First-principles data

1. bare Si(100), with buckled dimers (p(2×2)), N atom (bonded to 2 C and Si, and to Si of the surface; one of 2 alike) of intact adsorbed SiH2(NMe2)2, coverage 0.85 per nm²: PBEsol ΔSCF on r2SCAN+rVV10 geometries (remark: not checked against measurements; partly dissociated, with a bond stretched by over 18%) core-level N 1s binding-energy shift (relative to N bonded to 2 C and Si in gaseous SiH2(NMe2)2) 0.28 eV
2. rutile titanium dioxide, Zr substituting for Ti, using elemental reference phases for the atomic chemical potentials: r2SCAN with HSE06 band edges (remark: not checked against measurements) formation energy with Fermi level in mid gap -0.73 eV, most stable charge with Fermi level in mid gap 0.00 e
3. molybdenum disilicide (I4/mmm), F substituting for Si at the (110) stacking fault, R = 1/4[1-11]: RPBE on r2SCAN geometries (remark: not checked against measurements; a lower structure may be missing) segregation energy (on the site nearest the fault plane, negative if bound) 0.065 eV, segregation energy (on the lowest site near the fault, negative if bound) -0.023 eV
4. hydroxylated m-ZrO2(-111) slab with 4.5 bridge-bonded OH per nm² of surface, surface O atom (bonded to 3 Zr; 1.2 Å below the surface's top heavy atom; one of 9 alike): PBEsol ΔSCF on r2SCAN+rVV10 geometries (remark: its lab check passed, but had no case like this) core-level O 1s binding energy (from the vacuum level, calibrated to one measured line) 534.26 eV, core-level O 1s binding-energy shift (relative to the substrate's own line) -0.56 eV
5. elementary step C2H2_ad → 2 CH_ad on Rh(111) with a Zn precoverage of 15.9 × 10¹⁴ atoms/cm², surface cell area 1.01 nm²: harmonic transition-state theory on RPBE//rev-vdW-DF2 (remark: the saddle has no imaginary mode on a rigid slab) log10 of the forward rate constant in s⁻¹ (200 °C) -12.1, log10 of the forward rate constant in s⁻¹ (300 °C) -7.7, log10 of the forward rate constant in s⁻¹ (400 °C) -4.7, log10 of the backward rate constant in s⁻¹ (300 °C, per site at unit coverages) 9.9, log10 of the reaction probability per collision from the gas (300 °C) -25.0
6. Br_ad on Mo(110): r2SCAN+rVV10//rev-vdW-DF2 (remark: the same calculation in rev-vdW-DF2 missed its lab check) adsorption energy (negative if bound) -4.24 eV, formation energy (against HBr(g) and H2(g)) -2.55 eV
7. CH3CH2CH2* → CH3CH2CH* + H* on Si-terminated HfSi(210) (b < c < a): rev-vdW-DF2 (remark: this method missed its lab check) activation barrier from the adsorbed reactant 0.67 eV
8. surface reaction IrCl(CO)2* → Ir(CO)2* + Cl* on the Si-terminated IrSi(011) surface (axes b < a < c): rev-vdW-DF2 (remark: this method puts whole depositions too far uphill) reaction energy (each species adsorbed separately) -0.78 eV
9. clean (0001) facet of Ru, reaction [C6H15O3Si]* + Ru(tmm)(CO)3 → [C6H15O3Si]Ru(tmm)(CO)2* + CO (Ru(tmm)(CO)3 = tricarbonyl(trimethylenemethane)ruthenium) at a full inhibitor layer of trimethoxy(propyl)silane (bound by Si(nPr)(OMe)3 → SiC6H15O3* + ½ H2; 1.9 per nm²), 1.57 nm² supercell: rev-vdW-DF2//r2SCAN+rVV10 (remark: not checked against measurements; an unconfirmed saddle) transition-state energy (relative to the separated reactants) 1.48 eV, activation barrier (from the adsorbed state) 1.90 eV
10. bare amorphous InGaZnO4, surface Zn atom (bonded to 3 O, and to Cl of the adsorbate; 1.7 Å below the adsorbate-free surface's top heavy atom) beside reacted SiCl4 (split into Cl3Si (on O and Zn) and Cl (on Ga)), coverage 0.86 per nm²: HSE06 ΔSCF on r2SCAN+rVV10 geometries (remark: its lab check passed, but had no case like this; one small patch, and a learned potential made the glass; its calibration, in a metal, may not carry over; other products may be lower) core-level Zn 2p3/2 binding energy (from the vacuum level of the adsorbate-free surface, calibrated to one measured line) 1027.78 eV
11. SiGe (F-43m) with Pb on 3.12% of the Ge sites (7.3×10²⁰ cm⁻³), ordered alloy, periodic array of neutral dopants, at the undoped r2SCAN lattice, no spin-orbit coupling: HSE06 on r2SCAN geometries (remark: not checked against measurements) band velocity relative to the undoped band's (corrected for the array's band folding, conduction band, at the level that one electron per dopant would reach) 1, spectral weight kept by the unfolded band (conduction band, at the level that one electron per dopant would reach) 96 %, share of the band on Pb (conduction band, at the level that one electron per dopant would reach) 2.2 %, share of the band on the replaced atom before doping (conduction band, at the level that one electron per dopant would reach) 1.7 %
12. adsorbed O2 on a bare α-Al2O3 (0001) surface, molecular adsorption, coverage 0.73 nm⁻²: RPBE-D3//r2SCAN+rVV10 (remark: not checked against measurements) adsorption energy (negative if bound) -0.19 eV
13. ruthenium aluminide (Pm-3m), freestanding [111]-oriented nanowire, 0.96 nm in diameter,, 28 atoms per unit cell, composition Al14Ru14, T = 300 K, transport along the wire axis: DFT (r2SCAN) (remark: not checked against measurements; magnetic here, unlike the bulk, perhaps spuriously; functionals differ widely on its moments) ballistic conductance (Fermi level shifted by -0.2 eV) 5.53 G₀, ballistic conductance (Fermi level shifted by -0.1 eV) 5.34 G₀, ballistic conductance (Fermi level shifted by +0.1 eV) 3.88 G₀, ballistic conductance (Fermi level shifted by +0.2 eV) 5.73 G₀
14. alpha-quartz SiO2 (P3221), B on Si's site next to interstitial Cu, charge +1, spin 1/2, about C1 symmetry, nucleus: O with 1 B at 1.59 Å, 1 Si at 1.65 Å and 1 Cu at 1.84 Å, 1.84 Å from the atom with the most spin: hybrid DFT (HSE06) net p spin on the atom (in its PAW sphere) 0.071 electrons
15. Ti(CH3)* + CH2* formation from Ti(CH2)(CH3)* on the (210) plane of TiSi with a terminating Si layer (unit cell edges b < c < a): harmonic transition-state theory on RPBE//rev-vdW-DF2 log10 of the forward rate constant in s⁻¹ (200 °C) 5.3, log10 of the forward rate constant in s⁻¹ (300 °C) 6.6, log10 of the forward rate constant in s⁻¹ (400 °C) 7.6, log10 of the backward rate constant in s⁻¹ (300 °C, per site at unit coverages) 10.1
16. a-HfO2 with a surface OH coverage of 6.7 per nm², (cyclopentadienyl)tris(dimethylamido)hafnium adsorbed on a full inhibitor layer of HCOOH (bound by HCOOH + OH* → CHO2* + H2O; 6.7 per nm²), 1.19 nm² supercell: ωB97M-V//r2SCAN+rVV10 (remark: not checked against measurements; one patch of a glass that a learned potential made) molecular adsorption energy (negative if bound) -1.18 eV